Calculated properties

amorphous InGaZnO4, In atom (bonded to 6 O at 2.10 to 2.27 Å), defect-free, quenched sample 6 | r2SCAN (remark: such values missed their lab check, which had only other elements; a learned potential made the glass) | ¹¹⁵In quadrupolar coupling constant C_Q: -159 MHz | EFG tensor asymmetry: 0.36
gaseous SiMeF2⁻, singlet, anion of: difluoro(methyl)silicon | ωB97X-D3(BJ) | zero-point energy correction: 1.097 eV | minimum harmonic frequency ω_min: 129 cm-1 | highest harmonic frequency: 3090 cm-1
clean Al(111), surface Al atom (bonded to 8 Al, and to O of the adsorbate; 0.2 Å above the adsorbate-free surface's top heavy atom) beside the adsorbed product of the step MoO2Cl2 → MoO2Cl* + Cl*, at a coverage of 0.91/nm² | RPBE ΔSCF on r2SCAN+rVV10 geometries (remark: its lab check passed, but had no case like this; not fully relaxed in its magnetic state; the product may have lower forms) | Al 2p3/2 core-level binding energy relative to EF (calibrated against one experimental peak): 72.90 eV | ΔBE(Al 2p3/2) vs. the substrate peak: 0.26 eV
Ta5Ga3 (space group I4/mcm), r2SCAN structure | r2SCAN + SOC | ballistic-limit conductance per cross-sectional area, current crossing the (001) plane: 0.410 ×10¹⁵ S/m² | ballistic-limit conductance per cross-sectional area, current crossing the (100) plane: 0.227 ×10¹⁵ S/m² | ballistic-limit conductance per cross-sectional area, current crossing the (110) plane: 0.217 ×10¹⁵ S/m² | ballistic-limit conductance per cross-sectional area, current crossing the (101) plane: 0.391 ×10¹⁵ S/m² | ballistic-limit conductance per cross-sectional area, current crossing the (111) plane: 0.372 ×10¹⁵ S/m²
the aqueous cleavage of the B-O bond of B(OH)2-OH by H2O2 (keeping its O-O bond), 3 further explicit waters, etchant at 1 mol/L, associative path | ωB97M-V/SMD//B3LYP-D4 (remark: this method missed its lab check) | electronic energy of the reactant complex relative to the isolated reactants: -28.3 kJ/mol | TS1 electronic energy relative to infinitely separated reactants (B-O bond forming, H transferring): 11.1 kJ/mol | electronic energy ΔE of the first intermediate (an adduct) with the separated reactants as zero: 4.4 kJ/mol | relative electronic energy of TS2 (H transfer, separated reactants as zero): 4.0 kJ/mol | E_elec rel. to isolated reactants (2nd intermediate, adduct): -7.7 kJ/mol | electronic energy of TS3 (B-O bond cleavage) relative to the separated reactants: -1.6 kJ/mol
Si(GeH3)(OH)2–GeH3 + H2O (aqueous Si–Ge cleavage assisted by NH3, SiGe cluster model), 3 additional explicit water molecules, 1 M etchant, associative mechanism | LC-ωPBE-D3(BJ)/SMD//B3LYP-D4 (remark: this method missed its lab check) | G(reactant complex) − G(separated reactants) at 25 °C: 10.1 kJ/mol | free energy of intermediate 1 (adduct) at 25 °C with respect to the separated reactants: 58.4 kJ/mol | second-intermediate free energy referenced to the free reactants (bond broken, entering group bonded to the centre, 25 °C): 14.5 kJ/mol | ΔG(TS3, H transfer) vs. separated reactants at 25 °C: 25.1 kJ/mol | ΔG(separated reactants → product complex) at 25 °C: -77.8 kJ/mol
surface reaction RhCl(PF3)(ads) → RhCl(ads) + PF3(ads) on CO-covered Rh(111) (4.0 CO per nm²), 1.01 nm² of surface per periodic cell | RPBE//rev-vdW-DF2 (remark: this method puts whole depositions too far uphill) | reaction energy relative to isolated adsorbed species, without coadsorbate interactions: -0.09 eV
gaseous Pt(PF3)4, name: tetrakis(trifluorophosphine)platinum | ωB97M-V//ωB97X-D3(BJ) | Pt 5d contribution to the hole orbital after ionisation without geometry relaxation: 37 % | P 3p contribution to the hole orbital after ionisation without geometry relaxation: 24 % | P 3s contribution to the hole orbital after ionisation without geometry relaxation: 18 % | F 2p contribution to the hole orbital after ionisation without geometry relaxation: 13 % | proportion of the orbital vacated on vertical ionisation lying outside the occupied shells of the free atoms: 7 % | root-mean-square radius of the orbital emptied on vertical ionisation: 1.9 angstrom
an isolated pair of neutral O and Cu atoms, lowest electronic state found, classical scattering by the repulsive part of the potential, O striking Cu at rest, by laboratory energy | scalar-relativistic r2SCAN (remark: not checked against measurements) | Sn at 125 eV: 85.6 eV Å² | Sn at 376 eV: 147 eV Å² | Sn at 1252 eV: 243 eV Å² | Sn at 3755 eV: 327 eV Å²
anatase-phase TiO2(101) slab, bare at the start, after O → 2 Br replacement at 0.9 O sites per nm², reaction O(surface) + Br2(g) → 2 Br(surface) + 1/2 O2(g), simulation cell with a 1.16 nm² cross-section parallel to the surface | RPBE//r2SCAN+rVV10 (remark: not checked against measurements) | average reaction energy from zero to this coverage: 1.07 eV
cubic magnesium oxide (space group Fm-3m), 1/2[1-10](110) slip | LDA on r2SCAN geometries (remark: not checked against measurements) | γus (normal relaxation only): 1167 mJ/m²
the reaction MoCl4* → MoCl3* + Cl* on Mo(110) precovered with 10.7 O per nm², 1.12 nm² cell | rev-vdW-DF2 (remark: this method missed its lab check on clean surfaces' barriers; the layer has a lower arrangement that the search missed) | Ea,app (from the gas-phase reactant): -2.86 eV | ΔΔE_TS (covered − clean, each vs. gas phase): 2.71 eV